First-principles data

- Heusler Ru$_2$HfSn: r2SCAN meta-GGA σ$_{abs}$/V for a small spherical nanoparticle in water at λ = 400–700 nm 7.4 μm²/μm³, σ$_{abs}$/V for a small spherical nanoparticle in water at λ = 700–1350 nm 1.8 μm²/μm³
- BaSrAuGa in Amm2: r2SCAN meta-GGA σ$_{abs}$/V for a small spherical nanoparticle in water at λ = 400–700 nm 30 μm²/μm³, σ$_{abs}$/V for a small spherical nanoparticle in water at λ = 700–1350 nm 8.3 μm²/μm³
- Pd1 Sn2 Sr1 Zn1 in P4/nmm, no. 129: r2SCAN meta-GGA σ$_{abs}$/V for a small spherical nanoparticle in water at λ = 400–700 nm 21 μm²/μm³, σ$_{abs}$/V for a small spherical nanoparticle in water at λ = 700–1350 nm 6.4 μm²/μm³
- Ge5 Yb3 in P$\bar{6}$2m, no. 189: r2SCAN meta-GGA σ$_{abs}$/V for a small spherical nanoparticle in water at λ = 400–700 nm 15 μm²/μm³, σ$_{abs}$/V for a small spherical nanoparticle in water at λ = 700–1350 nm 5.3 μm²/μm³
- In1 Mg1 Rh4 Sc2 in P4/mmm, no. 123: r2SCAN meta-GGA σ$_{abs}$/V for a small spherical nanoparticle in water at λ = 400–700 nm 20 μm²/μm³, σ$_{abs}$/V for a small spherical nanoparticle in water at λ = 700–1350 nm 4.9 μm²/μm³
- N2 O1 Zr8 in C2/m, no. 12: r2SCAN meta-GGA σ$_{abs}$/V for a small spherical nanoparticle in water at λ = 400–700 nm 15 μm²/μm³, σ$_{abs}$/V for a small spherical nanoparticle in water at λ = 700–1350 nm 5.6 μm²/μm³
- Ir1 N1 Nb3 in Cmcm, no. 63: r2SCAN meta-GGA σ$_{abs}$/V for a small spherical nanoparticle in water at λ = 400–700 nm 11 μm²/μm³, σ$_{abs}$/V for a small spherical nanoparticle in water at λ = 700–1350 nm 3.9 μm²/μm³
- Sb5 Sn4 Zn1 in R3m, no. 160: r²SCAN+rVV10 σ$_{abs}$/V for a small spherical nanoparticle in water at λ = 400–700 nm 9.9 μm²/μm³, σ$_{abs}$/V for a small spherical nanoparticle in water at λ = 700–1350 nm 5.0 μm²/μm³